Simulation summary

Au5Bi2Sb2 (space group C2/m) / r2SCAN+rVV10 / nearest-neighbour Au–Sb distance: 2.68 Å / nearest-neighbour Au–Bi distance: 2.83 Å
SmAuAs2 (space group Pnma) / r2SCAN meta-GGA / mean atomic volume: 21 A^3/atom
C6H7AgN2O2S (space group P21/c) / r2SCAN+rVV10 / mean atomic volume: 10 A^3/atom
KTlRuO4 (space group P-1) / r2SCAN+rVV10 / effective mass of electrons at an angle of 19° to the normal of the (100) plane: 4.1 m_e / effective mass of electrons at an angle of 15° to [1−11]: 14 m_e / effective mass of electrons at an angle of 11° to [1−1−1]: 23 m_e
CuAgIn2 (space group Imm2) / r2SCAN meta-GGA / optical absorption per unit volume of a small spherical particle in water between 400 and 700 nm: 10 μm²/μm³ / optical absorption per unit volume of a small spherical particle in water between 700 and 1350 nm: 2.8 μm²/μm³
ThNi2B2C (space group I4/mmm) / r2SCAN meta-GGA / ρλ along the worst axis: 12.0 ×10⁻¹⁶ Ω m²
C4H2KN5O6 (space group P2_1/c) / r2SCAN + SOC / r2SCAN+SOC band gap: 2.05 eV
LiPbPuCl6 (space group P-31c) / r2SCAN+rVV10 shifted to the HSE06 gap / index of refraction at 589 nm for light polarized perpendicular to the c-axis: 1.82 / RI at 589 nm (along c): 1.80
ZnTeO4 (space group Pnc2) / r2SCAN meta-GGA / principal component of the electric field gradient at the zinc site: -3.55 ×10²¹ V/m² / (V_xx − V_yy)/V_zz at the Zn site: 0.26 / magnitude of e²qQ/h at the Zn site: 10.5 MHz / highest-frequency Zn NQR line: 3.10 MHz / principal component of the electric field gradient at the tellurium site: -25.8 ×10²¹ V/m² / (V_xx − V_yy)/V_zz at the Te site: 0.07
Cu6TiGeS8 (space group F-43m) / r2SCAN meta-GGA / real part of the dielectric function at 633 nm: 6.1 / imaginary permittivity ε″ at 633 nm: 6.4
LaZr3 (space group P4/mmm) / r2SCAN meta-GGA / interband ε_2 at 3 eV: 12 / interband ε_2 at 5 eV: 6.0
ZnNi2IrO6 (space group R3) / r2SCAN+U / elastic constant C11: 278 GPa / elastic constant C12: 140 GPa / elastic constant C13: 115 GPa / elastic constant C33: 245 GPa / elastic constant C44: 57.7 GPa / elastic constant C14: 18.4 GPa
K2TlVCl6 (space group P-1) / r2SCAN+U+rVV10 / K 3p orbital occupancy per atom: 6.0 / centre of gravity of the occupied K 3p states with respect to the top of the valence band: -12.34 eV / Tl 6s orbital occupancy per atom: 1.9 / centre of gravity of the occupied Tl 6s states with respect to the top of the valence band: -3.24 eV / Tl 6p orbital occupancy per atom: 0.8 / V 3d orbital occupancy per atom: 3.4
Ta2Nb5Mo4 (space group C2/m) / r2SCAN meta-GGA / optical absorption per unit volume of a small spherical particle in water between 400 and 700 nm: 11 μm²/μm³ / optical absorption per unit volume of a small spherical particle in water between 700 and 1350 nm: 4.2 μm²/μm³
orthorhombic SiS2 / r2SCAN+rVV10 / Si 3p orbital occupancy per atom: 2.1 / S 3p orbital occupancy per atom: 4.5 / centre of gravity of the occupied S 3p states with respect to the top of the valence band: -2.58 eV
La5Si3O13 (space group P6_3/m) / r2SCAN shifted to the HSE06 gap / calculated blueshift of the absorption onset from the bandgap: 0.38 eV / direct optical absorption onset E_onset at 10 μm⁻¹: 0.89 eV / α at 589 nm (direct transitions only): 7.8 per μm / ideal solar cell efficiency for a 0.5 μm thick absorber with direct absorption only: 10.0 %